First-principles data

Q: What does B2GP-PLYP-D3(BJ)//ωB97X-D3(BJ) give for the gas-phase ion-pair formation e⁻ + InCpCl2 → InCpCl⁺ (rearranged) + Cl⁻ + e⁻ (remark: not checked against measurements)?
A: The minimum energy thermochemically required for the reaction at 0 K is 6.80 eV.

Task: estimate the CCSD(T)//ωB97X-D3(BJ) result for the gas-phase dissociative ionization e⁻ + MoMeF4 → MoMeF3 + F⁺ + 2 e⁻ (remark: not checked against measurements).
Answer: minimum energy thermochemically required for the reaction at 0 K 21.43 eV

Q: What does PBE0-D3(BJ)//ωB97X-D3(BJ) give for the gas-phase dissociative electron attachment e⁻ + SiH3(StBu) → SiH2(StBu) + H⁻ (remark: not checked against measurements)?
A: The minimum energy thermochemically required for the reaction at 0 K is 2.98 eV.

Task: estimate the B2GP-PLYP-D3(BJ)//ωB97X-D3(BJ) result for the gas-phase dissociative ionization e⁻ + SnCl2(NEt2) → SnCl(NEt2) + Cl⁺ + 2 e⁻ (remark: not checked against measurements).
Answer: minimum energy thermochemically required for the reaction at 0 K 15.02 eV

Task: estimate the CCSD(T)//ωB97X-D3(BJ) result for the gas-phase DEA reaction CF$_{3}$Cl + e⁻ → CF$_{3}$ + Cl⁻ (remark: not checked against measurements).
Answer: minimum energy thermochemically required for the reaction at 0 K 0.16 eV

Q: What does CCSD(T)//ωB97X-D3(BJ) give for the gas-phase dissociative electron attachment e⁻ + Ru(OH) → Ru + OH⁻ (remark: not checked against measurements; an atom's spin-orbit lowering may be too small)?
A: The minimum energy thermochemically required for the reaction at 0 K is 1.48 eV.

Q: What does ωB97M-V//ωB97X-D3(BJ) give for the gas-phase dissociative electron attachment e⁻ + SnMe3(iPr) → SnMe2(iPr)⁻ + CH3 (remark: not checked against measurements)?
A: The minimum energy thermochemically required for the reaction at 0 K is 1.34 eV.

Task: estimate the PBE0-D3(BJ)//ωB97X-D3(BJ) result for the gas-phase ion-pair formation e⁻ + SiI(OMe)2 → SiI(OMe)⁻ + OCH3⁺ (rearranged) + e⁻ (remark: not checked against measurements).
Answer: minimum energy thermochemically required for the reaction at 0 K 9.33 eV

Task: estimate the PBE0-D3(BJ)//ωB97X-D3(BJ) result for the gas-phase dissociative electron attachment e⁻ + Mo(SiMe3)F5 → Mo(SiMe3)F4 + F⁻ (remark: not checked against measurements; the neutral has a lower form).
Answer: minimum energy thermochemically required for the reaction at 0 K 0.34 eV

Q: What does CCSD(T)//ωB97X-D3(BJ) give for the electron-induced dipolar dissociation of gaseous SbS$_{2}$ into S⁻ and SbS⁺ (remark: not checked against measurements)?
A: The minimum energy thermochemically required for the reaction at 0 K is 7.97 eV.

Task: estimate the ωB97M-V//ωB97X-D3(BJ) result for the gas-phase ion-pair formation e⁻ + RuEt(CO) → Ru(CO)⁻ + C2H5⁺ + e⁻ (remark: not checked against measurements).
Answer: minimum energy thermochemically required for the reaction at 0 K 9.49 eV

Q: What does r²SCAN-D4//ωB97X-D3(BJ) give for the gas-phase dissociative ionization e⁻ + GaMe(dmae) → GaMe⁺ + dmae + 2 e⁻ (dmae: 2-dimethylaminoethoxo) (remark: not checked against measurements)?
A: The minimum energy thermochemically required for the reaction at 0 K is 10.46 eV.

Q: What does r²SCAN-D4//ωB97X-D3(BJ) give for the gas-phase dissociative ionization e⁻ + SeCl(NHMe) → SeCl + NHMe⁺ (rearranged) + 2 e⁻ (remark: not checked against measurements)?
A: The minimum energy thermochemically required for the reaction at 0 K is 8.55 eV.

Q: What does ωB97M-V//ωB97X-D3(BJ) give for the gas-phase dissociative ionization e⁻ + W(CO)5(OH2) → W(CO)5⁺ + H2O + 2 e⁻ (remark: not checked against measurements; far from the other functionals)?
A: The minimum energy thermochemically required for the reaction at 0 K is 8.80 eV.

Task: estimate the CCSD(T)//ωB97X-D3(BJ) result for the gas-phase dissociative electron attachment e⁻ + CrMe2 → CrMe + CH3⁻ (remark: not checked against measurements).
Answer: minimum energy thermochemically required for the reaction at 0 K 2.04 eV

Task: estimate the CCSD(T)//ωB97X-D3(BJ) result for the dissociative (e,2e) reaction of gas-phase SnBr$_{3}$ leading to neutral SnBr$_{2}$ and the Br⁺ ion (remark: not checked against measurements).
Answer: minimum energy thermochemically required for the reaction at 0 K 13.04 eV